{"formula": "monoclinic barium orthosilicate (Ba2SiO4)", "sg": "P21/m", "case": "(010) facet, 8.5 Å film", "xc": "HSE12s", "electron affinity χ [eV]": 1.63}